bare Al(111) facet, reaction Pt(MeCp)Me3 → Pt(MeCp)Me2* + Me* (dissociative adsorption), slab model with a 1.10 nm² lateral cell / rev-vdW-DF2//r2SCAN+rVV10 (remark: r2SCAN+rVV10 missed its lab check on barriers; a barrierless path may exist; a higher saddle may lie on the way; a lower path may exist; other bonds change too) / reverse activation energy 2.06 eV
amorphous In-Ga oxide (In:Ga = 1:1), O atom (bonded to 2 In and 2 Ga at 1.87 to 2.23 Å), defect-free, quenched sample 6 / r2SCAN with semicore states (remark: such values missed their lab check; a learned potential made the glass) / ¹⁷O quadrupolar coupling constant C_Q 2.48 MHz
nitrided 4H-SiC(112̄0)/SiO₂ stack, Si atom (bonded to 4 C at 1.88 to 1.91 Å; 4.5 Å from the defect's centre; 6.8 Å into the 4H-SiC from the interface) at interstitial H (charge +1; 4.8 Å into the 4H-SiC from the interface) in a stack / HSE06 ΔSCF (remark: atoms' shifts narrowly missed their lab check; one small model of the interface; the frozen core made Si's shifts 12% too large in test molecules) / ΔBE(Si 2p) vs. the interior average of defect-free 4H-SiC 0.41 eV
bare C54-TiSi2(001), surface Ti atom (bonded to 8 Si, and to C of the adsorbate; 0.1 Å below the adsorbate-free surface's top heavy atom; one of 2 alike) beside reacted CF2 (split into CF (on Si and Ti) and F (on Ti)), coverage 0.64 per nm² / PBEsol ΔSCF on r2SCAN+rVV10 geometries (remark: its lab check passed, but had no case like this; the thin slab distorts; the surface is metastable, as it has a lower form; its calibration, in a metal, may not carry over; other products may be lower) / Ti 2p3/2 core-level binding energy relative to EF (calibrated against one experimental peak) 453.76 eV
Cu(CH3N(CH3)CH2C(CH3)O)(dmap) adsorbed on Al/Cu-terminated η2-CuAl(001) (axes b < c < a), dmap: 1-dimethylamino-2-propoxide / rev-vdW-DF2 (remark: this method missed its lab check) / formation energy relative to Cu(s), CH₄(g), H₂O(g), NH₃(g) and H₂(g) 6.40 eV
non-crystalline Ta₂O₅ carrying 4.7 OH per nm² of surface, N atom (in C7H12NOZr; bonded to 2 C and Zr) of the adsorbed product of the step O-Zr(C5H5)(NMe2)2* + H2O → O-Zr(C5H5)(NMe2)(OH)* + HNMe2 (earlier: ZrCp(NMe2)3 binds at O-H and loses NMe2 as HNMe2), at a coverage of 0.79/nm² / r2SCAN ΔSCF on r2SCAN+rVV10 geometries (remark: its lab check passed, but had no case like this; one small patch, and a learned potential made the glass; the surface is metastable, as it has a lower form; the product may have lower forms) / N 1s core-level binding energy (CLBE, from the surface's pre-adsorption vacuum level, aligned to one measured peak) 402.62 eV
corundum (alumina), defect pair of a substitutional C impurity at the O site and a substitutional C impurity at the O site, ground-state configuration in each charge state / DD-r2SCAN (remark: not checked against measurements) / lowest principal value of the defect elastic dipole, q = +2, Fermi energy at the valence-band maximum (expansion positive) 8.0 eV / intermediate principal double-force moment of the defect (elastic dipole, positive = expansive), charge +2, Fermi level at the top of the valence band 16.4 eV / highest elastic dipole principal value for the defect with charge +2, Fermi level at the top of the valence band (expansion positive) 33.0 eV
monoclinic hafnium oxide [No. 14], defect pair of an O vacancy defect and a substitutional S impurity at the O site, first O site 3-coordinate by Hf, mean 2.08 Å, second O site 3-coordinate by Hf, mean 2.08 Å, spin-only moments 1 μB (charge +1) and 0 μB (charge 0), charge 0 in a higher-lying local minimum / r²SCAN (remark: such energies were too low in their lab check) / Eem for electron capture at q = +1 (vertical, if radiative) 0.10 eV / E_abs for electron photoemission to the conduction band from q = 0 (vertical) 1.73 eV
Zn at the Σ7 (321)[-111] symmetric tilt grain boundary in fcc Ir, substituting for Ir, 3.62 solute atoms per nm² / r²SCAN / shortest zinc-iridium distance 2.48 angstrom / zinc solute charge by Bader partitioning 0.65 e / GB expansion along the plane normal, referenced to the clean GB 0.00 angstrom
α-quartz silica, defect pair of K in an interstitial position and a substitutional Al impurity at the Si site, charge 0, atom: Al with 4 O at 1.70 to 1.77 Å, part of the defect / r²SCAN / net Bader charge on Al in the ground state 2.50 e
monoclinic zirconia [No. 14], defect pair of a substitutional Nb impurity at the Zr site and a substitutional La impurity at the Zr site, ground-state configuration in each charge state / HSE06 (remark: the supercell may bias an open shell's anisotropy; it may have changed its form; not checked against measurements) / E_form(ε_biax = -2%) − E_form(ε_biax = 0), (001) plane, q = -1, EF = EV 431 meV
the reaction Al(MeCp)Cl* → Al(MeCp)* + Cl* on Al-terminated D023-ZrAl3(110) / harmonic transition-state theory on optB88-vdW//rev-vdW-DF2 (remark: the same calculation in rev-vdW-DF2 missed its lab check on barriers) / log10 of the forward rate coefficient in s⁻¹ at 200 °C 11.6 / log10 of the forward rate coefficient in s⁻¹ at 300 °C 11.8 / log10 of the forward rate coefficient in s⁻¹ at 400 °C 12.0 / log₁₀(k_−1/s⁻¹), reverse step, per site with θ = 1 for each reacting adsorbate, T = 300 °C 11.7
tetragonal strontium titanate, substitutional Mo impurity at the Ti site, charge +1, spin 1/2, about C1 symmetry, nucleus: O with 1 Mo at 1.89 Å, 1 Ti at 2.10 Å and 2 Sr at 2.72 to 2.73 Å, 1.89 Å from the atom with the most spin / r2SCAN on HSE06 geometries (remark: some of the distortion may be the host's own; in a test radical the isotropic part was over 25% off the all-electron value) / ¹⁷O isotropic hyperfine coupling constant 2.64 MHz / ¹⁷O dipolar hyperfine coupling T (A∥ = a_iso + 2T) -1.31 MHz
polar orthorhombic (Pca21) HfO2 with Mg on 3.12% of the cation sites and Ta on 6.25% of the cation sites, stress-free, one quasi-random Hf29Ta2MgO64 cell, single domain, axis 1 the long one and 3 along the polarization as counted from fluorite / LDA (remark: not checked against measurements) / C11 420 GPa / C22 412 GPa / C33 397 GPa / C23 136 GPa / C13 129 GPa / C12 167 GPa
BH₃(ads) → BH₂(ads) + H(ads) on acetylacetonate-covered Mo(321) (1.8 ligands/nm²), 1.67 nm² cell, acac: acetylacetonate / r2SCAN+rVV10//rev-vdW-DF2 (remark: the same calculation in rev-vdW-DF2 missed its lab check on clean surfaces' barriers; the layer has a lower arrangement that the search missed; any barrier to entering the layer is left out) / transition-state energy relative to the gas-phase reactant -3.23 eV
SiH2(NEt2)2 adsorbed on hydroxylated wurtzite ZnO(0001), with 5.6 bridging OH per nm², 0.69 intact molecules per nm² / HSE06-D3//r2SCAN+rVV10 (remark: not checked against measurements; the slab has an unscreened polarization field; a bond of the surface opens) / Ead (negative values indicate attraction to the surface) -2.06 eV
bare Co(0001), O atom (in C11H10Co2O5; bonded to C, and to Co of the surface; one of 3 alike) of the adsorbed product of the step CCTBA → CO* + C11H10Co2O5* (CCTBA dissociates at its Co-C bond), coverage 1.19 per nm² / r2SCAN+rVV10 (remark: the product may have lower forms) / d_O-C 1.21 angstrom / interatomic distance of the O-Co bond (adsorbate to substrate) 2.20 angstrom / height z (z = 0 at the top heavy atom of the adsorbate-free surface) 2.2 angstrom
MoP [P-6m2], dissolved Ta, rich limits set by the pure elements or spontaneous vacancies, ignoring other compounds / r²SCAN (remark: not checked against measurements) / Q_int (equilibrium, Mo-rich, from the most stable site) 8.66 eV / Q_int (equilibrium, P-rich, from the most stable site) 10.08 eV
CH₃CH₂I(a) → CH₃CHI(a) + H(a) on the Rh(111) surface with a preadsorbed iodine density of 5.0 atoms/nm², slab area 1.01 × 10⁻¹⁴ cm² per cell / r2SCAN+rVV10//rev-vdW-DF2 (remark: not checked against measurements; the slab's lower magnetic state isn't used) / reaction energy at infinite separation of the adsorbed species 0.22 eV
clean GaN(101̄0), surface Ga atom (bonded to 3 N, and to N of the adsorbate; level with the adsorbate-free surface's top heavy atom; Ga-N 1.86 to 1.96 Å, Ga-adsorbate N 2.01 Å) beside intact adsorbed Sn(NMe2)4, at a coverage of 1.01/nm² / r2SCAN ΔSCF on r2SCAN+rVV10 geometries (remark: its lab check passed, but had no case like this; its calibration, in a metal, may not carry over) / Ga 2p3/2 core-level binding energy (CLBE, from the surface's pre-adsorption vacuum level, aligned to one measured peak) 1121.55 eV
3C-SiC [F-43m], Be on Si's site, 3C polytype, charge -1, spin 1/2, about C3v symmetry, nucleus: Si with 4 C at 1.86 to 1.90 Å, 4.87 Å from the atom with the most spin, mean of 3 alike / DD-PBE0 on HSE06 geometries / net spin within the atom's Voronoi cell 0.008 electrons
amorphous Ti48Al12N40, melt-quenched / PBEsol (remark: a learned potential made the glass) / density of states at the Fermi energy N(EF) 0.52 states/(eV atom)
HF* decomposition into F* and H* on the Si-terminated (112) surface of the tetragonal polymorph of WSi₂ precovered with 16.9 F atoms per nm², slab area 1.24 × 10⁻¹⁴ cm² per cell / rev-vdW-DF2 (remark: the layer has a lower arrangement that the search missed; the surface itself rearranges; may include a further rebuilding of the surface) / transition-state F–H bond length for the bond being broken 1.16 angstrom / rigid-slab imaginary frequency at the first-order saddle point, given as a positive number 913 cm⁻¹ / transition-state net Bader charge of the adsorbate -0.37 e / ZPVE correction to the forward barrier height -0.11 eV
Ru (ruthenium) [No. 194], ordered alloy with phosphorus at a site fraction x = 1/16 on the ruthenium sublattice, neutral Ru15P cell of symmetry Pm, in tension along [0001], other stresses relaxed / PBEsol (remark: the cell distorts with no load, and only one orientation of that was followed) / true stress σ at a tensile strain of 11% 33.6 GPa / true stress σ at a tensile strain of 12.5% 32.6 GPa / true stress σ at a tensile strain of 15% 31.6 GPa
interstitial O in amorphous In-Ga-Zn oxide (In:Ga:Zn = 3:2:1) / HSE06 (remark: a learned potential made the glass; not checked against measurements; it may sooner change its charge at some sites; a lower hop is often missed) / standard deviation over sites of the lowest single-hop barrier (charge -2, the spare oxide ion moves on) 0.22 eV
AlN, layered hexagonal, buckling suppressed by constraint, cation-site dopants Li (4.17%) and Ta (4.17%), zero stress, one Al₄₄Li₂Ta₂N₄₈ special quasirandom structure (SQS) / r2SCAN+rVV10 (remark: not checked against measurements) / energy above the wurtzite phase 153.6 meV per formula unit
interstitial In near the interface of amorphous HfO2 on amorphous In3GaZn2O8, 0.7 Å into the amorphous In3GaZn2O8 from interface 1, bonded to 5 O at charge +3, bonded to 1 Hf + 3 O + 1 Zn at charge +1 / TASK (remark: one site in one model; a metastable level in HSE06; the glass itself may hold the carrier; the same calculation in HSE06 missed its lab check) / (+3/+2) charge transition level above the a-In₃GaZn₂O₈ VBM 1.94 eV / (+2/+1) charge transition level above the a-In₃GaZn₂O₈ VBM 1.18 eV
otherwise hydrogen-covered silicon (110) face, gain peak (mostly the Si-H stretch of SiH bonded to three Si) in the infrared difference spectrum (after less before, reacting groups only, field normal to the surface, 20 cm-1 line width) of the step PH3(g) → PH2* + H* (at two bonded surface atoms (bare Ge and bare Ge)), computational cell 1.3 nm² in area / r2SCAN+rVV10 (remark: not checked against measurements; the product may have lower forms) / IR intensity gain per cell, expressed as a single line of equal peak height 17 km/mol
AlN (aluminum nitride), defect pair of a substitutional Si impurity at the Al site and a substitutional Li impurity at the Al site, charge 0, C1 symmetry, atom: the defect's Si, with 4 N as neighbours / r²SCAN / on-site force constant along the stiffest axis (all other atoms fixed) 37.4 eV/Å² / middle eigenvalue of the on-site force-constant matrix with all other atoms held fixed 29.4 eV/Å² / minimum principal value of the onsite force-constant tensor Φii (all other atoms clamped) 28.1 eV/Å²
amorphous In-Zn-O with In:Zn = 5:1, Zn atom (bonded to 4 O at 1.92 to 2.02 Å), defect-free, melt-quenched sample 7 / LAK on r2SCAN geometries (remark: such values missed their lab check; a learned potential made the glass) / C_Q (e²qQ/h) of ⁶⁷Zn -15.1 MHz
amorphous In-Ga-Zn oxide (In:Ga:Zn = 10:1:1), In atom (bonded to 5 O at 2.11 to 2.21 Å), defect-free, quenched sample 7 / LAK on r2SCAN geometries (remark: such values missed their lab check, which had only other elements; a learned potential made the glass) / ¹¹⁵In NMR quadrupolar coupling parameter C_Q 187 MHz
adsorbate-free (100) surface of Si₀.₅Ge₀.₅ with p(2×2)-ordered tilted dimers, Cl atom (bonded to Ge of the surface) of reacted ClF3 (split into Cl (on Ge) and 3 × F (on Si)), at a coverage of 0.82/nm² / r2SCAN+rVV10 (remark: one random arrangement of the alloy; other products may be lower) / interatomic distance of the Cl-Ge bond (adsorbate to substrate) 2.17 angstrom / height z (z = 0 at the top heavy atom of the adsorbate-free surface) 1.6 angstrom